Calculated properties

- InAl3NSb3 (space group Pmm2): LDA electronic density of states near the Fermi level (within about 0.2 eV) 0.170 states/eV per atom
- ZrNbHfS₆ (space group #146): r2SCAN+rVV10 elastic stiffness coefficient c33 42.97 GPa, elastic stiffness coefficient c44 12.07 GPa, Poisson's ratio (Voigt–Reuss–Hill average) 0.218
- ZrPdSi (space group Pnma), +4.5% biaxial strain in the (001) plane, other dimensions held: HSE06 ΔE vs. the undeformed cell 72.16 meV atom⁻¹, average in-plane stress (tensile positive) 14.03 GPa
- WVB₄ (space group #47), [100] axis strained uniaxially by +2%: HISS+SOC electronic density of states near the Fermi level (within about 0.2 eV) 0.280 states/eV per atom, ΔE vs. the undeformed cell 6.198 meV atom⁻¹, uniaxial stress (+ tensile, − compressive) 12.03 GPa
- ZnMnCaF₆ (space group #149): MACE-MPA-0 (machine-learned potential) min. optical phonon freq. at Γ (imag. as negative) 96.28 1/cm
- Ni₆GaZr (space group #123): PBEsol+DMFT highest long-lived on-site d-electron moment in the paramagnetic (PM) phase 0.091 μB, maximum instantaneous local moment of a d shell 1.007 μB, quasiparticle mass renormalization 1.494
- Zn₃NaTlO₄ (space group #8): HSE06 computed smallest valence-to-conduction band gap at the same k-point 3.212 eV
- Sc₄SiGeSe₂ (space group #10): r²SCAN electronic density of states near the Fermi level (within about 0.2 eV) 0.169 states/eV per atom
- Sn₄Y₆CdMg (space group #123): LDA electronic density of states near the Fermi level (within about 0.4 eV) 0.808 states/eV per atom
- VTiNbS6 (space group R3): optB88-vdW electronic density of states near the Fermi level (within about 0.2 eV) 0.540 states/eV per atom, spin polarization around the Fermi energy 33.61 %, largest local spin magnetic moment μ_spin 0.920 μB
- In₄AuAg (space group #38): HISS electronic density of states near the Fermi level (within about 0.4 eV) 0.288 states/eV per atom
- Ru₂TaZr (space group #123), [100] axis strained uniaxially by +2.4%: r2SCAN+D3(BJ)-ATM computed band-gap energy 0.00 eV